We ran OFR2 on MnPdCo$_{6}$ intermetallic (P$\bar{6}$m2) and found that its total magnetic moment per atom is 1.74 μ_B/atom.
When the manganese chromium oxide MnCr$_{2}$O$_{8}$ (P$\bar{3}$) is calculated with r²SCAN+rVV10, the total magnetic moment per atom is 0.27 μ_B/atom.
When the (110) facet of RhCoZnSn intermetallic (F$\bar{4}$3m) (8.6 Å film) is calculated with HSE06, the total magnetic moment per atom is 0.38 μ_B/atom.
When the (010) facet of strontium iron oxide Sr$_{2}$FeO$_{3}$ (Immm) (7.6 Å film) is calculated with HSE06 (remark: doubtful: the run may have ended in a false, metastable or unconverged electronic or spin state), the total magnetic moment per atom is 0.61 μ_B/atom.
We ran r2SCAN on the (001) surface of PtNi2 (I41/amd) (11.0 Å film) and found that its total magnetic moment per atom is 0.70 μ_B/atom.
When a (100)-oriented film of iron silicide Fe$_{10}$Si (about 10 Å thick, with Co for the outermost Fe) is calculated with HSE06, the total magnetic moment per atom is 2.49 μ_B/atom.
We ran PBEsol on the (110) facet of MgMnRhPt intermetallic (F$\bar{4}$3m) (4.3 Å film) and found that its total magnetic moment per atom is 1.00 μ_B/atom.
We ran vdW-DF-cx on FeRh$_{4}$ZnPb$_{2}$ intermetallic (P4/mmm) and found that its total magnetic moment per atom is 0.49 μ_B/atom.
When fluorite-type DyH$_{2}$ is calculated with PBEsol, the total magnetic moment per atom is 1.58 μ_B/atom.
We ran r²SCAN+rVV10 on the (110) surface of MoMnAs (F-43m) (11.9 Å film) (remark: doubtful) and found that its total magnetic moment per atom is 0.23 μ_B/atom.
When the (11$\bar{2}$0) facet of NiSrTeO$_{6}$ (P312) (5.0 Å film) is calculated with HISS, the total magnetic moment per atom is 0.22 μ_B/atom.
We ran LDA on a two-dimensional structure of C2MnO6 (#148) (2-layer slab) and found that its total magnetic moment per atom is 0.33 μ_B/atom.
We ran LDA on the (100) facet of MnCaAsH (P4/nmm) (7.6 Å film) and found that its total magnetic moment per atom is 0.58 μ_B/atom.
When a (110)-oriented film of CoPt$_{2}$Cu intermetallic (about 8 Å thick, with Ir for the outermost Co) is calculated with PBEsol, the total magnetic moment per atom is 0.50 μ_B/atom.
When the (110) facet of iron hafnium fluoride Fe$_{2}$HfF$_{8}$ (I$\bar{4}$2m) (3.5 Å film) is calculated with r2SCAN, the total magnetic moment per atom is 0.73 μ_B/atom.
When a (100)-oriented film of ZrCoPt$_{2}$ intermetallic (about 8 Å thick ({110} on the underlying tetragonal axes), with Ni for the outermost Co) is calculated with PBEsol, the total magnetic moment per atom is 0.13 μ_B/atom.
We ran AM05 on the (010) surface of FeBi2HfO6 (P21/c) (6.0 Å film) and found that its total magnetic moment per atom is 0.40 μ_B/atom.
When the (10$\bar{1}$0) facet of Mn$_{6}$Ge$_{2}$P (P$\bar{6}$2m) (5.5 Å film) is calculated with r2SCAN, the total magnetic moment per atom is 2.30 μ_B/atom.
We ran PBEsol on FeCoPt$_{2}$ intermetallic (Cm) and found that its total magnetic moment per atom is 1.36 μ_B/atom.
When the (010) facet of tungsten chromium oxide WCrO$_{4}$ (Cmmm) (10.0 Å film) is calculated with HSE03 (remark: not the ground state), the total magnetic moment per atom is 0.61 μ_B/atom.
When MnFeZnAl (Pmmm) is calculated with PBEsol+SOC, the total magnetic moment per atom is 1.18 μ_B/atom.
When the (001) facet of lanthanum iron carbide La$_{3}$FeC$_{3}$ (Cmcm) (5.4 Å film) is calculated with HSE12s, the total magnetic moment per atom is 0.34 μ_B/atom.
When the (11$\bar{2}$0) facet of Co$_{3}$Ag intermetallic (P$\bar{6}$m2) (3.9 Å film) is calculated with r2SCAN, the total magnetic moment per atom is 1.45 μ_B/atom.
When the (100) facet of Fe$_{3}$Al$_{4}$ intermetallic (I4/mmm) (5.9 Å film) is calculated with HSE06 (remark: doubtful: the cells may be in different spin or electronic states, so their differences needn't come from the stated change), the total magnetic moment per atom is 1.10 μ_B/atom.
We ran r²SCAN+rVV10 on the cobalt germanide Co$_{2}$Ge (Pnma) and found that its total magnetic moment per atom is 0.57 μ_B/atom.
When a (010) film of MnFe6Al5 (about 12 Å thick ({110} on the underlying cubic axes), with Ga for the outermost Al) is calculated with LDA, the total magnetic moment per atom is 0.56 μ_B/atom.
When the (010) facet of magnesium manganese gallium nitride Mg$_{2}$MnGaN$_{4}$ (Pmn2$_{1}$) (11.4 Å film) is calculated with WC, the total magnetic moment per atom is 0.25 μ_B/atom.
When elpasolite UNaCs$_{2}$Cl$_{6}$ is calculated with HSE06, the total magnetic moment per atom is 0.30 μ_B/atom.
When MnCo2In (Fm-3m) is calculated with PBEsol, the total magnetic moment per atom is 1.08 μ_B/atom.
We ran r²SCAN+rVV10 on the (10$\bar{1}$0) facet of manganese germanide MnGe (P6/mmm) (7.2 Å film) and found that its total magnetic moment per atom is 1.45 μ_B/atom.
We ran HSE06 on the barium vanadium oxide Ba$_{2}$VO$_{4}$ (I4/mmm) and found that its total magnetic moment per atom is 0.14 μ_B/atom.
When the (110) facet of MnFe$_{2}$PtNi$_{2}$ intermetallic (P4mm) (7.4 Å film) is calculated with N12 (remark: not the ground state), the total magnetic moment per atom is 1.80 μ_B/atom.